Computed values

When Mo2O3 (R-3c, #167) (+0.5% uniaxial strain along [11-20]) is calculated with HSE12s, the average DOS within approximately ±0.2 eV of the Fermi level is 0.112 states/eV per atom.
When La4O4TeS (Cmmm) is calculated with SevenNet-0 (machine-learned potential), the heat of formation is -3.08 eV/atom.
We ran PET-MAD-S 1.6+D3(BJ) (machine-learned potential) on IF3 (Cmc2_1, #36) (at 2 GPa) (remark: doubtful: it relaxed to a cell whose proportions differ from the given one's by over 8%) and found that its softest optical mode frequency at q = 0 (negative if unstable) is -33.16 cm-1.
When BaGa2H6 (R3m, #160) is calculated with rVV10, the theoretical lowest direct bandgap is 2.498 eV.
When brookite TiO2 (+6.75% shear strain between [100] and [001]) is calculated with rigid-ion Morse (force field) (remark: without LO-TO splitting), the maximum zone-center phonon frequency (no LO-TO splitting) is 879 cm-1. Experimentally, unstrained TiO2 (rutile, P42/mnm) has a highest zone-centre phonon of 24.78 THz, or 826.6 cm⁻¹ (B2g mode, Raman scattering).
When LaCu5 (F-43m, #216) is calculated with PBEsol (remark: without LO-TO splitting), the maximum zone-center phonon frequency (no LO-TO splitting) is 279 cm-1.
We ran PBEsol on ordered Cd0.5Zn0.5S (P6_3mc, #186) and found that its softest optical mode frequency at q = 0 (negative if unstable) is 36.56 cm-1, its lattice thermal conductivity (κ_xx + κ_yy + κ_zz)/3 at 300 K is 9.604 W m-1 K-1, its κ_L perpendicular to c at 300 K is 9.937 W m-1 K-1, its lattice thermal conductivity parallel to c (300 K) is 8.938 W m-1 K-1 and its average lattice thermal conductivity of the isotopically pure crystal at 300 K is 10.10 W m-1 K-1.
When V2Pd (Fmmm, #69) is calculated with HSE06, the average DOS within approximately ±0.2 eV of the Fermi level is 0.694 states/eV per atom and the mean carrier speed at the Fermi energy is 4.562 10⁵ m/s.
We ran r2SCAN on NbAuAl2 (P4/mmm) (-2% biaxial strain in the (100) plane) and found that its c lattice constant is 3.682 Å, its density is 9.061 g/cm3, its average nearest-neighbor distance ⟨d_NN⟩ is 2.739 Å, its shortest Al–neighbor distance in the first coordination shell is 2.739 Å, its longest Al bond length in the first coordination shell is 2.926 Å and its out-of-plane strain normal to (100) is 1.910 %.
We ran PET-OMat-S+D3(BJ) (machine-learned potential) on ordered Sc0.5Ga0.25Al0.25N (P4/mmm, #123) and found that its c44 is 157.7 GPa, its Hill-averaged Poisson ratio is 0.203, its longitudinal wave speed c_L in a polycrystal is 9.203 km s⁻¹, its polycrystalline shear wave velocity is 5.618 km s⁻¹ and its Debye temperature from elastic wave velocities is 850.4 K.
When WCo3In2 (P4/mmm) is calculated with PBEsol, the heat of formation is 0.12 eV/atom.
We ran r2SCAN-L on KNiF2Cl2 (P4/mmm, #123) (on the lattice of KTiF2Cl2) and found that its average DOS within approximately ±0.2 eV of the Fermi level is 0.248 states/eV per atom.